First-principles data

A surface Ir atom (bonded to 9 Ir, and to Si of the adsorbate; 0.1 Å above the adsorbate-free surface's top heavy atom) beside reacted SiMeCl3 (split into CH3Cl2Si (on Ir) and Cl (on Ir)) on pristine Ir(111) (adsorbate coverage of 0.98 per nm²) was studied in r2SCAN on r2SCAN+rVV10 geometries (remark: other products may be lower), where its ground-state Bader charge of Ir equals -0.63 e and its Ir Bader charge (core-hole state, incl. hole charge) equals -0.74 e.